Calculated properties

| Formula | Symmetry | System | Functional | Remark | E_form [eV] |
|---|---|---|---|---|---|
| Al3Ga3As5Sb | Pm, #6 | neutral Al vacancy (site 2 of 3), 24-atom supercell, elemental reference states | HSE06 | doubtful: it includes the strain energy of another functional's geometry | 3.25 |